First-principles data

Crystal, Space group, Case, Method, Isotropic elastic dipole in charge state -2 with the Fermi level at the VBM (positive for lattice expansion) [eV]
diamond cubic Si, Fd-3m, "Mn on Si's site, in its lowest form at each charge", r2SCAN, 2.8